{"compound": "YScRhIr", "space_group": "F-43m", "method": "DFT (r2SCAN)", "formation energy from the elements [eV per atom]": -0.95}
{"compound": "orthorhombic potassium triniobate (KNb3O8)", "space_group": "No. 63", "method": "DFT (r2SCAN)", "energy separation ΔE to the next valence band [eV]": 0.00}
{"compound": "monoclinic Ag2CrV2Te6", "space_group": "No. 12", "method": "r²SCAN+rVV10", "volume [Å³ per atom]": 26.4}
{"compound": "BaSr5O6", "space_group": "C2/m", "method": "r²SCAN + spin-orbit coupling", "SOC-induced valence-band spin splitting [meV]": 0.00, "valence-band spin-splitting coefficient α [eV Å]": 0.00, "spin splitting of the conduction band [meV]": 0.00, "spin-splitting parameter α of the conduction band [eV Å]": 0.00}
{"compound": "rhombohedral Pr2Rh3Ge", "space_group": "No. 166", "method": "DFT (r2SCAN)", "bulk elastic modulus [GPa]": 136}
{"compound": "Fe6BC", "space_group": "Pmc21", "method": "DFT (r2SCAN)", "Fe 3d orbital occupancy per atom": 6.7, "occupied Fe 3d band center relative to the Fermi level [eV]": -2.85, "B 2p orbital occupancy per atom": 2.9, "occupied B 2p band center relative to the Fermi level [eV]": -4.58, "C 2p orbital occupancy per atom": 3.6, "occupied C 2p band center relative to the Fermi level [eV]": -5.66}
{"compound": "hexagonal Sc3CoGa3Sn2", "space_group": "No. 189", "method": "DFT (r2SCAN)", "average interband dielectric loss factor ε″ over the 800–2500 nm band": 18}
{"compound": "BaCaMgAu2", "space_group": "I-4m2", "method": "DFT (r2SCAN)", "remark": "metallic, and in good metals electrons carry most of the heat", "carrier thermal conductivity at room temperature according to the Wiedemann–Franz law [W/m-K]": 20, "ratio of bulk to shear moduli (K/G)": 3.22, "compressional wave velocity [km s⁻¹]": 2.92, "transverse sound velocity [km s⁻¹]": 1.37, "Debye sound velocity v_D [km s⁻¹]": 1.54, "T_Debye [K]": 151, "amorphous limit of the lattice thermal conductivity [W/m-K]": 0.34}
{"compound": "trigonal Zr10GaSb6", "space_group": "No. 162", "system": "Sb-121 Mossbauer data", "method": "DFT (r2SCAN)", "δ(Sb) relative to InSb [mm/s]": 2.01, "Sb Mössbauer quadrupole coupling constant e²qQ [mm/s]": -3.44, "main component V_zz of the EFG tensor at Sb [×10²¹ V/m²]": 7.84, "η of the EFG at Sb": 0.78}
{"compound": "monoclinic BaCuPaS4", "space_group": "No. 11", "method": "DFT (r2SCAN)", "electron effective mass m_e* at 3° from a [mₑ]": 8.7, "effective mass of electrons along the crystallographic b axis [mₑ]": 21, "conduction-band effective mass at 3° from the normal to the (001) plane [mₑ]": 30}
{"compound": "monoclinic FrLi3S2", "space_group": "No. 12", "method": "DFT (r2SCAN)", "main component V_zz of the EFG tensor at Fr [×10²¹ V/m²]": -19.8, "η of the EFG at Fr": 0.08}
{"compound": "rhombohedral CsUSeS", "space_group": "No. 160", "method": "r²SCAN+rVV10", "mean Bader basin volume V_Bader of Cs [Å³]": 36.8, "mean Bader basin volume V_Bader of U [Å³]": 22.3, "mean Bader basin volume V_Bader of Se [Å³]": 36.1, "mean Bader basin volume V_Bader of S [Å³]": 31.8}